First-principles data

[PBEsol] rhombohedral TiZr2HfSe8 (R3m, rhombohedral), at 2 GPa: change in cell volume = -2.375 %
[PBE] rhombohedral LiNaClBr (R3m, rhombohedral), at 1 GPa: change in cell volume = -3.661 %